Computed values

Within r2SCAN shifted to the HSE06 gap, LuTa3O9 (Pnma) is found to have a n (E ∥ a, λ = 589 nm) of 2.24, a b-axis refractive index at 589 nm of 2.28 and a refractive index at 589 nm for light polarized along c of 2.20.